Relaxed structures from a DFT study of Zr(NMe2)4 adsorbed on bare Cu(100)

They can include metastable forms and reference structures, such as a clean host or a free molecule. Learned potentials proposed many of the starting structures, and made any amorphous part.

A slab (C8Cu64H24N4Zr), relaxed in r2SCAN+rVV10 with the first 32 atoms held:
101
Lattice="10.07 0 0 0 10.07 0 0 0 29" pbc="T T F"
Cu 1.259 1.259 5
Cu 3.776 1.259 5
Cu 6.294 1.259 5
Cu 8.811 1.259 5
Cu 1.259 3.776 5
Cu 3.776 3.776 5
Cu 6.294 3.776 5
Cu 8.811 3.776 5
Cu 1.259 6.294 5
Cu 3.776 6.294 5
Cu 6.294 6.294 5
Cu 8.811 6.294 5
Cu 1.259 8.811 5
Cu 3.776 8.811 5
Cu 6.294 8.811 5
Cu 8.811 8.811 5
Cu 0 0 6.78
Cu 2.518 0 6.78
Cu 5.035 0 6.78
Cu 7.553 0 6.78
Cu 0 2.518 6.78
Cu 2.518 2.518 6.78
Cu 5.035 2.518 6.78
Cu 7.553 2.518 6.78
Cu 0 5.035 6.78
Cu 2.518 5.035 6.78
Cu 5.035 5.035 6.78
Cu 7.553 5.035 6.78
Cu 0 7.553 6.78
Cu 2.518 7.553 6.78
Cu 5.035 7.553 6.78
Cu 7.553 7.553 6.78
Cu 1.256 8.813 8.549
Cu 6.28 1.248 8.557
Cu 1.279 1.286 8.588
Cu 3.753 1.283 8.604
Cu 8.805 1.253 8.552
Cu 1.261 3.781 8.642
Cu 3.747 3.755 8.6
Cu 6.296 3.773 8.55
Cu 8.836 3.799 8.589
Cu 1.24 6.266 8.596
Cu 3.785 6.301 8.55
Cu 6.305 6.302 8.557
Cu 8.837 6.272 8.605
Cu 3.786 8.821 8.556
Cu 6.298 8.815 8.56
Cu 8.801 8.799 8.558
Cu 7.552 -0.001 10.301
Cu 5.057 2.525 10.287
Cu 7.535 2.505 10.272
Cu 10.019 2.477 10.28
Cu 5.056 5.031 10.272
Cu 7.533 5.036 10.28
Cu 2.572 5.091 10.311
Cu 0.008 7.578 10.285
Cu 2.514 7.572 10.271
Cu 5.04 7.555 10.286
Cu 7.547 7.557 10.299
Cu 2.517 10.049 10.276
Cu 5.04 10.063 10.295
Cu 10.06 10.054 10.269
Cu 2.474 2.563 10.553
Cu 0.047 4.998 10.552
H 1.457 0.374 12.564
N 2.413 2.273 12.617
H 7.759 4.62 12.609
N 9.842 5.017 12.617
H 4.53 2.321 12.705
H 5.292 5.761 12.664
H 0.369 7.046 12.719
H 3.779 7.708 12.69
H 0.367 1.727 12.798
H 8.774 3.189 12.759
H 8.706 6.793 12.835
H 3.828 0.721 12.877
Zr 1.803 4.33 13.007
C 1.365 1.354 13.063
C 3.686 1.779 13.144
C 8.69 4.236 13.064
C 9.679 6.378 13.137
N 3.262 5.741 13.244
H 4.713 4.208 13.28
C 4.626 5.288 13.411
C 3.181 7.168 13.447
H 2.156 7.53 13.373
H 1.414 1.194 14.148
H 3.725 1.87 14.241
H 8.572 4.293 14.154
H 9.742 6.397 14.236
H 5.013 5.543 14.409
H 3.575 7.448 14.436
H 10.012 2.732 14.957
N 1.54 4.117 15.07
C 0.543 3.267 15.693
H 3.04 5.459 15.691
C 2.282 4.802 16.112
H 9.922 3.854 16.319
H 1.007 2.517 16.352
H 1.614 5.411 16.742
H 2.782 4.087 16.783

A slab (C8Cu64H24N4Zr), relaxed in r2SCAN+rVV10 with the first 32 atoms held:
101
Lattice="10.07 0 0 0 10.07 0 0 0 29" pbc="T T F"
Cu 1.259 1.259 5
Cu 3.776 1.259 5
Cu 6.294 1.259 5
Cu 8.811 1.259 5
Cu 1.259 3.776 5
Cu 3.776 3.776 5
Cu 6.294 3.776 5
Cu 8.811 3.776 5
Cu 1.259 6.294 5
Cu 3.776 6.294 5
Cu 6.294 6.294 5
Cu 8.811 6.294 5
Cu 1.259 8.811 5
Cu 3.776 8.811 5
Cu 6.294 8.811 5
Cu 8.811 8.811 5
Cu 0 0 6.78
Cu 2.518 0 6.78
Cu 5.035 0 6.78
Cu 7.553 0 6.78
Cu 0 2.518 6.78
Cu 2.518 2.518 6.78
Cu 5.035 2.518 6.78
Cu 7.553 2.518 6.78
Cu 0 5.035 6.78
Cu 2.518 5.035 6.78
Cu 5.035 5.035 6.78
Cu 7.553 5.035 6.78
Cu 0 7.553 6.78
Cu 2.518 7.553 6.78
Cu 5.035 7.553 6.78
Cu 7.553 7.553 6.78
Cu 8.81 3.763 8.544
Cu 8.808 6.309 8.542
Cu 8.813 1.248 8.556
Cu 1.267 1.265 8.569
Cu 3.776 1.266 8.557
Cu 6.292 1.259 8.564
Cu 1.288 3.789 8.592
Cu 6.267 3.788 8.59
Cu 1.286 6.281 8.588
Cu 6.262 6.276 8.593
Cu 1.251 8.814 8.558
Cu 3.78 8.805 8.551
Cu 6.303 8.809 8.558
Cu 8.81 8.824 8.557
Cu 3.776 3.825 8.653
Cu 3.776 6.242 8.655
Cu 10.022 5.041 10.248
Cu 7.554 -0.001 10.308
Cu 10.068 -0.001 10.303
Cu 0.002 2.507 10.272
Cu 2.543 2.509 10.325
Cu 5.025 2.487 10.307
Cu 7.558 2.505 10.27
Cu 7.589 5.048 10.253
Cu 2.527 7.593 10.277
Cu 5.033 7.582 10.286
Cu 7.56 7.561 10.282
Cu 10.058 7.56 10.275
Cu 2.522 10.066 10.284
Cu 5.038 10.059 10.285
Cu 2.443 5.032 10.554
Cu 5.084 4.996 10.559
H 2.739 0.125 12.627
H 6.959 3.463 12.585
H 9.977 4.614 12.585
N 5.543 5.04 12.624
H 7.66 5.084 12.648
N 1.961 5.176 12.609
H 0.784 6.932 12.581
H 6.283 7.025 12.589
H 5.182 0.603 12.732
H 2.519 7.215 12.729
H 1.021 3.288 12.832
H 4.559 6.898 12.925
Zr 3.699 3.98 13.025
C 6.826 4.46 13.015
C 1.71 6.546 13.04
C 0.854 4.343 13.082
C 5.525 6.42 13.114
H 1.589 1.361 13.151
N 3.616 1.939 13.24
C 2.578 0.948 13.354
C 4.912 1.351 13.501
H 5.705 2.106 13.494
H 6.913 4.401 14.111
H 1.593 6.606 14.13
H 0.72 4.443 14.169
H 5.743 6.462 14.189
H 2.571 0.491 14.358
H 4.937 0.854 14.483
H 3.637 6.418 15.017
N 3.643 4.303 15.09
H 3.562 2.282 15.676
C 3.61 5.601 15.737
C 3.566 3.277 16.115
H 2.698 5.722 16.342
H 4.463 5.733 16.421
H 2.652 3.388 16.718
H 4.414 3.345 16.813

A slab (C8Cu64H24N4Zr), relaxed in r2SCAN+rVV10 with the first 32 atoms held:
101
Lattice="10.07 0 0 0 10.07 0 0 0 29" pbc="T T F"
Cu 1.259 1.259 5
Cu 3.776 1.259 5
Cu 6.294 1.259 5
Cu 8.811 1.259 5
Cu 1.259 3.776 5
Cu 3.776 3.776 5
Cu 6.294 3.776 5
Cu 8.811 3.776 5
Cu 1.259 6.294 5
Cu 3.776 6.294 5
Cu 6.294 6.294 5
Cu 8.811 6.294 5
Cu 1.259 8.811 5
Cu 3.776 8.811 5
Cu 6.294 8.811 5
Cu 8.811 8.811 5
Cu 0 0 6.78
Cu 2.518 0 6.78
Cu 5.035 0 6.78
Cu 7.553 0 6.78
Cu 0 2.518 6.78
Cu 2.518 2.518 6.78
Cu 5.035 2.518 6.78
Cu 7.553 2.518 6.78
Cu 0 5.035 6.78
Cu 2.518 5.035 6.78
Cu 5.035 5.035 6.78
Cu 7.553 5.035 6.78
Cu 0 7.553 6.78
Cu 2.518 7.553 6.78
Cu 5.035 7.553 6.78
Cu 7.553 7.553 6.78
Cu 3.762 1.245 8.542
Cu 6.306 1.263 8.537
Cu 1.244 3.761 8.54
Cu 1.264 6.303 8.536
Cu 1.248 1.251 8.554
Cu 8.822 1.275 8.556
Cu 3.784 3.782 8.57
Cu 6.289 3.829 8.635
Cu 8.774 3.8 8.593
Cu 3.833 6.291 8.641
Cu 8.784 6.283 8.574
Cu 1.274 8.824 8.552
Cu 3.805 8.774 8.592
Cu 6.286 8.784 8.574
Cu 8.821 8.826 8.552
Cu 6.267 6.272 8.694
Cu 5.04 2.447 10.248
Cu 0.006 5.03 10.246
Cu 2.447 5.031 10.245
Cu 0.001 0.005 10.304
Cu 2.515 0.002 10.284
Cu 5.038 0.011 10.251
Cu 7.559 0.033 10.264
Cu -0.001 2.519 10.296
Cu 2.503 2.506 10.259
Cu 7.548 2.519 10.289
Cu 2.516 7.548 10.278
Cu 0.031 7.569 10.254
Cu 7.614 7.598 10.277
Cu 4.931 4.923 10.524
Cu 7.545 5.1 10.546
Cu 5.116 7.569 10.559
H 2.387 4.458 12.472
H 0.03 5.506 12.503
H 5.502 2.641 12.594
N 4.499 4.508 12.64
H 9.208 7.029 12.581
N 5.299 7.992 12.64
H 6.51 9.747 12.569
H 3.745 2.534 12.707
H 8.835 3.346 12.702
N 8.009 5.299 12.777
H 3.193 8.077 12.841
H 7.397 8.266 12.838
H 3.982 9.641 12.752
H 3.051 6.043 12.877
Zr 6.008 5.98 12.91
C 4.62 3.11 13.043
C 9.253 6.018 12.996
C 3.176 4.972 13.054
C 6.451 8.774 13.085
C 4.086 8.622 13.155
H 7.178 3.42 13.295
C 8.137 3.942 13.31
H 4.688 3.021 14.139
H 2.992 4.756 14.115
H 9.496 6.082 14.067
H 6.417 8.941 14.171
H 8.502 3.953 14.346
H 4.107 8.69 14.252
N 5.988 6.058 14.999
H 3.929 6.532 15.063
H 8.024 5.736 15.415
C 4.773 6.354 15.732
C 7.082 5.909 15.931
H 4.493 5.528 16.405
H 4.89 7.252 16.358
H 6.918 5.068 16.623
H 7.204 6.811 16.551

A slab (C8Cu64H24N4Zr), relaxed in rev-vdW-DF2 with the first 32 atoms held:
101
Lattice="10.204 0 0 0 10.204 0 0 0 29.3857" pbc="T T F"
Cu 1.276 1.276 5.067
Cu 3.826 1.276 5.067
Cu 6.378 1.276 5.067
Cu 8.928 1.276 5.067
Cu 1.276 3.826 5.067
Cu 3.826 3.826 5.067
Cu 6.378 3.826 5.067
Cu 8.928 3.826 5.067
Cu 1.276 6.378 5.067
Cu 3.826 6.378 5.067
Cu 6.378 6.378 5.067
Cu 8.928 6.378 5.067
Cu 1.276 8.928 5.067
Cu 3.826 8.928 5.067
Cu 6.378 8.928 5.067
Cu 8.928 8.928 5.067
Cu 0 0 6.87
Cu 2.551 0 6.87
Cu 5.102 0 6.87
Cu 7.653 0 6.87
Cu 0 2.551 6.87
Cu 2.551 2.551 6.87
Cu 5.102 2.551 6.87
Cu 7.653 2.551 6.87
Cu 0 5.102 6.87
Cu 2.551 5.102 6.87
Cu 5.102 5.102 6.87
Cu 7.653 5.102 6.87
Cu 0 7.653 6.87
Cu 2.551 7.653 6.87
Cu 5.102 7.653 6.87
Cu 7.653 7.653 6.87
Cu 1.299 1.306 8.701
Cu 3.802 1.303 8.715
Cu 6.364 1.263 8.667
Cu 8.921 1.269 8.66
Cu 3.791 3.805 8.711
Cu 6.379 3.822 8.654
Cu 8.959 3.85 8.701
Cu 1.256 6.344 8.71
Cu 3.832 6.383 8.659
Cu 6.389 6.388 8.662
Cu 8.957 6.353 8.715
Cu 1.273 8.93 8.655
Cu 3.837 8.939 8.663
Cu 6.381 8.933 8.671
Cu 8.917 8.916 8.667
Cu 1.28 3.832 8.762
Cu 7.651 -0.001 10.438
Cu 7.635 2.54 10.401
Cu 10.155 2.504 10.412
Cu 5.124 2.559 10.415
Cu 5.123 5.097 10.393
Cu 7.632 5.101 10.403
Cu 0.011 7.677 10.413
Cu 2.55 7.674 10.4
Cu 5.105 7.656 10.418
Cu 7.649 7.655 10.431
Cu 2.551 10.182 10.405
Cu 5.103 10.2 10.433
Cu 10.192 10.188 10.399
Cu 2.608 5.159 10.459
Cu 2.507 2.6 10.713
Cu 0.05 5.06 10.71
H 1.795 0.3 12.749
N 2.461 2.325 12.804
H 7.968 4.367 12.751
N 9.989 5.044 12.805
H 5.287 6.165 12.839
H 0.499 1.494 12.925
H 4.56 2.663 12.933
H 0.104 7.149 12.884
H 3.469 7.851 12.88
H 4.081 0.966 13.047
H 9.166 3.082 12.956
H 8.616 6.655 13.028
C 1.535 1.269 13.23
C 8.935 4.121 13.242
Zr 1.833 4.382 13.19
C 3.789 1.992 13.342
C 9.648 6.38 13.318
H 4.96 4.511 13.412
N 3.284 5.811 13.431
C 4.706 5.567 13.577
H 1.909 7.414 13.627
C 2.989 7.215 13.657
H 1.573 1.123 14.326
H 8.783 4.178 14.336
H 9.722 6.415 14.425
H 3.799 2.055 14.45
H 5.059 5.855 14.59
H 3.37 7.547 14.644
H 0.086 2.658 15.135
N 1.604 4.145 15.261
C 0.664 3.221 15.879
H 3.061 5.545 15.887
C 2.336 4.84 16.309
H 1.188 2.483 16.522
H 10.145 3.754 16.53
H 2.885 4.125 16.957
H 1.649 5.405 16.973

A slab (C8Cu64H24N4Zr), relaxed in vdW-DF2 with the first 32 atoms held:
101
Lattice="10.6168 0 0 0 10.6168 0 0 0 30.5747" pbc="T T F"
Cu 1.327 1.327 5.272
Cu 3.981 1.327 5.272
Cu 6.636 1.327 5.272
Cu 9.289 1.327 5.272
Cu 1.327 3.981 5.272
Cu 3.981 3.981 5.272
Cu 6.636 3.981 5.272
Cu 9.289 3.981 5.272
Cu 1.327 6.636 5.272
Cu 3.981 6.636 5.272
Cu 6.636 6.636 5.272
Cu 9.289 6.636 5.272
Cu 1.327 9.289 5.272
Cu 3.981 9.289 5.272
Cu 6.636 9.289 5.272
Cu 9.289 9.289 5.272
Cu 0 0 7.148
Cu 2.655 0 7.148
Cu 5.308 0 7.148
Cu 7.963 0 7.148
Cu 0 2.655 7.148
Cu 2.655 2.655 7.148
Cu 5.308 2.655 7.148
Cu 7.963 2.655 7.148
Cu 0 5.308 7.148
Cu 2.655 5.308 7.148
Cu 5.308 5.308 7.148
Cu 7.963 5.308 7.148
Cu 0 7.963 7.148
Cu 2.655 7.963 7.148
Cu 5.308 7.963 7.148
Cu 7.963 7.963 7.148
Cu 6.62 1.313 9.01
Cu 9.278 1.316 8.998
Cu 6.637 3.978 8.993
Cu 3.983 6.638 9.005
Cu 6.648 6.65 9.003
Cu 1.324 9.292 8.992
Cu 3.996 9.302 9.004
Cu 6.64 9.295 9.019
Cu 9.275 9.275 9.01
Cu 1.36 1.366 9.056
Cu 3.951 1.364 9.073
Cu 1.332 3.987 9.131
Cu 3.934 3.956 9.067
Cu 9.327 4.015 9.056
Cu 1.302 6.589 9.066
Cu 9.326 6.606 9.073
Cu 7.942 2.641 10.806
Cu 10.552 2.594 10.802
Cu 5.34 2.667 10.814
Cu 5.331 5.308 10.793
Cu 7.933 5.309 10.802
Cu 0.013 7.997 10.811
Cu 2.654 7.984 10.794
Cu 5.314 7.968 10.823
Cu 7.961 7.963 10.841
Cu 2.654 10.587 10.802
Cu 5.308 10.615 10.841
Cu 7.96 10.615 10.847
Cu 10.604 10.599 10.804
Cu 2.716 5.369 10.888
Cu 2.594 2.731 11.177
Cu 0.079 5.257 11.176
H 1.843 0.497 13.329
H 8.451 4.567 13.329
N 2.553 2.515 13.409
N 10.483 5.234 13.41
H 0.577 1.7 13.535
H 4.668 2.803 13.521
H 9.627 3.276 13.543
H 5.445 6.273 13.502
H 0.199 7.343 13.52
H 3.684 8.07 13.502
H 4.165 1.12 13.589
H 9.122 6.876 13.582
C 1.6 1.447 13.823
C 9.395 4.305 13.826
C 3.903 2.133 13.917
Zr 1.936 4.591 13.862
C 10.129 6.593 13.914
N 3.408 6.037 14.077
H 5.045 4.682 14.162
H 2.086 7.701 14.162
C 4.84 5.749 14.257
C 3.148 7.475 14.257
H 1.64 1.283 14.908
H 9.23 4.352 14.911
H 3.932 2.159 15.017
H 10.151 6.624 15.014
H 5.183 6.074 15.251
H 3.481 7.811 15.25
H 0.159 2.854 15.808
N 1.681 4.343 15.952
C 0.72 3.405 16.562
H 3.124 5.751 16.612
C 2.402 5.051 17.025
H 1.232 2.67 17.201
H 10.61 3.937 17.196
H 2.94 4.344 17.675
H 1.706 5.611 17.668
